{"formula": "gaseous SrBr2⁺", "case": "doublet, cation of: strontium dibromide", "xc": "ωB97X-D3(BJ)", "zero-point energy [eV]": 0.035}
{"formula": "amorphous InGaZnO4", "case": "O atom (neighbours In at 2.08 Å (which has 5 O), In at 2.17 Å (5 O), In at 2.19 Å (5 O), Zn at 2.25 Å (5 O); 2.54 Å from the defect) at an O vacancy (charge +1; the missing O was bonded to 3 In and 1 Ga; nearest metals In at 2.1 Å, In at 2.3 Å, Ga at 2.3 Å, In at 2.5 Å and Ga at 3.4 Å)", "xc": "HSE06 on r²SCAN geometries", "remark": "not checked against measurements; a learned potential made the glass; it may ionize in a larger cell; this form is never the stable one in HSE06", "isotropic component of the ¹⁷O hyperfine tensor [MHz]": -84.8, "¹⁷O HFC tensor principal value of least magnitude [MHz]": -78.7, "principal value of A(¹⁷O) with the second-largest magnitude [MHz]": -80.3, "principal ¹⁷O hyperfine coupling constant of largest magnitude [MHz]": -95.3}
{"formula": "three-coordinated Si bonded to one Ge, one O and one Si near the interface of HfO2/SiO2 on Si0.75Ge0.25(001) biaxially strained to Si", "case": "0.6 Å into the Si0.75Ge0.25 from interface 1, the upper (001) face of Si0.75Ge0.25 against SiO2, total charge 0, reaction: Si-H → bare Si + H in a nearby bond", "xc": "HSE06", "remark": "one path at one site in one model; this method missed its lab check", "forward activation energy [eV]": 3.20, "reverse reaction barrier [eV]": 0.85, "energy of reaction (final minus initial state) [eV]": 2.34}
{"formula": "gaseous Ti(NMe2)(OH)", "case": "name: (dimethylamido)(hydroxo)titanium", "xc": "ωB97M-V without VV10//ωB97X-D3(BJ)", "remark": "not checked against measurements", "static isotropic electronic polarizability α_iso [Å³]": 14.1}
{"formula": "m-HfO2", "case": "ruthenium substituting for hafnium, charge +2, spin 1, about C1 symmetry, nucleus: O with 1 Ru at 1.91 Å and 2 Hf at 2.19 Å, 1.91 Å from the atom with the most spin", "xc": "HSE06", "isotropic part of the ¹⁷O hyperfine tensor [MHz]": -8.71, "b(¹⁷O) in A∥ = a + 2b [MHz]": -14.2, "¹⁷O quadrupole coupling constant [MHz]": -6.48, "EFG asymmetry parameter η": 0.40, "net unpaired spin inside the atomic Voronoi polyhedron [electrons]": 0.214, "integrated s spin density inside the atomic PAW sphere [electrons]": 0.003}
{"formula": "gas-phase reaction SiH2Cl2 + H2O → SiH2Cl(OH) + HCl", "xc": "ωB97M(2)//PBE0-D3(BJ)", "remark": "not checked against measurements; the barrier from the reactants' complex may be much higher", "enthalpy of activation, ΔH‡, at T = 298 K for a single step, with separated reactants as the zero of enthalpy [kJ/mol]": 61.1}
{"formula": "gas-phase reaction TaO(OEt)3 → TaO(OEt)2 + OEt", "xc": "a collision-limit estimate on PBE0-D3(BJ)", "remark": "not checked against measurements", "maximum possible log10 k∞ at 200 °C, k∞ in s⁻¹": -30.6, "maximum possible log10 k∞ at 300 °C, k∞ in s⁻¹": -21.8, "maximum possible log10 k∞ at 400 °C, k∞ in s⁻¹": -15.6}
{"formula": "bare TiN(100) surface", "case": "surface Ti atom (bonded to 5 N, and to O of the adsorbate; 0.1 Å below the adsorbate-free surface's top heavy atom) beside intact adsorbed HCOOH, areal coverage of 0.86 per square nanometer", "xc": "PBEsol ΔSCF on r²SCAN+rVV10 geometries", "remark": "its lab check passed, but had no case like this; at best metastable, as a reacted form is lower", "Ti 2p3/2 binding energy shift relative to the substrate peak [eV]": 0.15}
{"formula": "aqueous conversion of [SiO(H2SiO4)(OH)2]²⁻ (tetrahedral, singlet, ligand bound by 1 O, protonated at O ×2) to [Si(H2SiO4)(OH)4]²⁻ (trigonal bipyramidal, singlet, ligand bound by 1 O, protonated at O ×2)", "case": "balanced by liquid water; ligand, in any protonation state: silicate", "xc": "PBE0-D3(BJ)/SMD//B3LYP-D4 with no outer waters", "remark": "not checked against measurements", "ΔG° at 25 °C [kJ/mol]": 25.4}
{"formula": "NiSi", "sg": "Pnma, orthorhombic", "case": "freestanding 0.77 nm thick membrane with (100) surface orientation, made, 12 atomic planes, both surfaces ending in Si 0.87 Å above the adjacent Ni plane as cut, ordered O overlayer adsorbed on the upper surface at a coverage of 5.4 atoms nm⁻²", "xc": "r²SCAN", "remark": "not checked against measurements", "adsorption energy per O atom relative to ½ O2 (negative = bound, no ZPE) [eV]": -3.25}
{"formula": "TiN(111), with a full layer of O in the places of the next N, and H on one O in three versus amorphous HfO2 with 6.7 OH per nm²", "case": "initial uptake of tetrakis(dimethylamido)hafnium after the inhibitor butylphosphonic acid (100 Pa; a layer with a one-molecule gap in each cell wherever it stays), precursor at 10 Pa", "xc": "transition-state theory on optB88-vdW//r²SCAN+rVV10 (no better than guessing on published processes)", "remark": "r2SCAN+rVV10 missed its lab check on sticking probabilities; first steps on ideal surfaces, not a film's selectivity; one patch of a glass that a learned potential made; the limits are for a further step that takes 1 s or no time; this approach missed its lab check on selectivity; uptake on HfO2 may be too high; uptake on oxidised TiN is rough", "lower bound on log₁₀(r_TiN,ox/r_HfO2) for oxidized TiN at 350 °C": 0.0, "upper bound of the log10 uptake-rate ratio of oxidised TiN to HfO2 at 350 °C": 1.7}
{"formula": "SiO2 etching by aqueous OH⁻ plus N(CH3)4⁺ (cluster Si(OH)2F-OSiH3, Si-O bond broken)", "case": "1 M pre-complexed etchant, +3 explicit H2O, associative route", "xc": "LC-ωPBE-D3(BJ)/SMD//B3LYP-D4", "remark": "this method missed its lab check", "reactant-complex free energy at 25 °C, referenced to the free reactants [kJ/mol]": -27.7, "Gibbs activation energy ΔG‡ of TS1 measured from the separate reactants (2 H transfers with formation of the Si-O bond, 25 °C) [kJ/mol]": 26.4, "free energy of the adduct intermediate relative to the isolated reactants at 25 °C [kJ/mol]": -27.2, "ΔG of TS2 vs. separated reactants (Si–O cleavage, 25 °C) [kJ/mol]": 16.9, "ΔGPC relative to isolated reactants (T = 25 °C) [kJ/mol]": -30.2}